Crystal & Symmetry & Case & Functional & Se self-force constant along the softest principal axis [eV/Å²] & Middle eigenvalue of the on-site force-constant matrix of Se [eV/Å²] & on-site force constant of Se along the stiffest direction [eV/Å²] \\
\hline
4H-silicon carbide & P6$_3$mc, no. 186 & selenium replacing carbon, 4H polytype, C(h) site, q = 0 & DFT-r2SCAN & 16.1 & 22.1 & 22.2 \\